Computed values

| Crystal | Symmetry | Method | Average volume per atom [Å³ per atom] |
|---|---|---|---|
| LaRu2Ga2B | P4/mmm | r²SCAN+rVV10 | 16 |